Computed values

compound, symmetry, method, energy of formation [eV/atom]
tetragonal Nb8Ni, No. 139, r2SCAN meta-GGA, 0.0
Zr2RuAl3, P63/mmc, r2SCAN meta-GGA, -0.7
MnFe, Imma, r2SCAN meta-GGA, 0.1
monoclinic Pb2P2S6, No. 14, r2SCAN meta-GGA, -0.5
tetragonal CuGa2S4, No. 111, r2SCAN meta-GGA, -0.6
monoclinic ScMg2Pd2Zn2, No. 12, r2SCAN meta-GGA, -0.5
Mg2Sc3VS8, R-3m, r2SCAN meta-GGA, -1.9
KGaBr4, R3c, r²SCAN+rVV10, -1.4
KCdZnCl5, C2/c, r²SCAN+rVV10, -1.7
orthorhombic Ca3NiSn4, No. 59, r2SCAN meta-GGA, -0.5
orthorhombic Sc6Ni5Pt, No. 65, r2SCAN meta-GGA, -0.6
monoclinic V4Mo3Cr2, No. 12, r2SCAN meta-GGA, 0.0
monoclinic ordered RhSb0.5As0.5, No. 11, r2SCAN meta-GGA, -0.5
orthorhombic Sr2Bi4Sb, No. 69, r²SCAN+rVV10, -0.5
tetragonal La2NiIr4Sn3, No. 115, r2SCAN meta-GGA, -0.5
YZrMn4Ge4, P4/mmm, r2SCAN meta-GGA, -0.5